First-principles data

rock-salt yttrium monobismuthide (110), 11.0 Å thick layer by vdW-DF-cx → surface energy 1.22 J/m2
WMoN [No. 109], B_N, 25% B-doped by DFT (PBEsol) → density of states within about 0.4 eV of the Fermi level 0.481 states/eV per atom
2H-tungsten(IV) selenide [No. 194] by HSE06@PBE → calculated widest gap near the Fermi level 1.310 eV, calculated gap between filled and empty levels 1.310 eV; vs expt.: band gap 1.2 eV (indirect)
CaGaGeH [P3m1], (11-20) surface, 10.4 Å film by LAK → calculated smallest direct gap 0.917 eV
rock-salt lead monoselenide (001) [No. 225], 9.4 Å thick layer by DFT (PBE) → calculated band gap 0.81 eV; vs expt.: bulk PbSe (NaCl type, Fm-3m): band gap 0.26 eV (at L)
GaAlNAs [R3m], (11-20) surface, 7.1 Å film by r²SCAN+rVV10 → ionization energy 5.09 eV
LuNiP [F-43m], (110) surface, 10.2 Å film by DFT-LDA (remark: doubtful: it includes the strain energy of another functional's geometry) → surface energy 1.86 J/m2
ordered W0.75Mo0.25O3 [No. 99], V_W⁰ (site 2 of 3), 32-site supercell, all Δμ = 0 relative to the elemental phases by WC (remark: doubtful: it includes the strain energy of another functional's geometry) → formation energy 19.09 eV
cubic Rb3Bi by PBE0 → calculated band gap 1.18 eV
ordered Ga0.75Al0.25Sb [No. 156], Ge_Sb (site 1 of 4), 1 out of 16 by DFT (PBEsol) → calculated gap between filled and empty levels 0.000 eV
MnFe2Ni9 [No. 123], Co_Ni (site 1 of 4), 5.56% Co-doped by DFT (PBEsol) → density of states within about 0.4 eV of the Fermi level 0.865 states/eV per atom, spin polarisation near the Fermi level -30.44 %, net spin moment of the cell 29.25 μB, largest spin moment on one atom 3.145 μB
HfZr2TiO8 [No. 111] by rSCAN → calculated widest gap near the Fermi level 3.851 eV, calculated gap between filled and empty levels 3.851 eV
zinc-blende gallium monoarsenide [No. 216] by DFT-LDA (remark: doubtful: it includes the strain energy of another functional's geometry) → formation energy -0.29 eV/atom; vs expt.: formation enthalpy -71 kJ/mol (298 K)
elemental tantalum (001) [No. 229], 6.6 Å thick layer by DFT (PBEsol) → surface energy 3.02 J/m2; vs expt.: Ta (Im-3m): mean surface energy 2.5 J/m² (solid-vapor, at the melting point)
In6P2As3Sb [No. 8] by PET-MAD-S 1.6 (machine-learned potential) → transverse speed of sound in a polycrystal 2.198 km/s, elastic Debye temperature 239.4 K
ordered Al1.25In0.75O3 [No. 1] by DFT (PBE) → mean electron effective mass 0.29 m_e